Calculated properties

the aqueous equilibrium [SbCl(OH)5]⁻ ⇌ [SbOCl(OH)4]²⁻ + H⁺ by ωB97M-V/SMD//B3LYP-D4 with no outer waters and a literature proton hydration energy (remark: this method missed its lab check; the method's mean absolute error on like measurements is 4.1 log units) → negative base-10 logarithm of the acid dissociation constant at 25 °C 19.2, standard reaction free energy ΔG° at 25 °C 109.7 kJ mol⁻¹
the aqueous equilibrium [Al(C2H7O7P2)(H2O)4]²⁺ + H2O ⇌ [Al(C2H6O7P2)(H2O)5]⁺ + H⁺, ligand, in any protonation state: 1-hydroxyethane-1,1-diphosphonate by ωB97M-V/SMD//B3LYP-D4 with 12 explicit outer waters (remark: this method missed its lab check; the method's mean absolute error on like measurements is 1.6 log units) → negative base-10 logarithm of the acid dissociation constant at 25 °C -0.2, standard reaction free energy ΔG° at 25 °C -1.2 kJ mol⁻¹